hafnium zirconate [Pc, #7], aluminum-on-hafnium substitution, polar orthorhombic phase, Hf and Zr in alternate (001) planes, charge -1, atom: O with 1 Hf at 2.01 Å and 2 Zr at 2.02 to 2.13 Å, 2.8 Å from the defect by PBEsol ΔSCF on r²SCAN geometries (remark: such values missed their lab check) -> O 1s BE shift referenced to the same crystallographic site in the pristine host -0.63 eV, O 1s core-level binding energy shift relative to the average over O sites in the perfect crystal -0.40 eV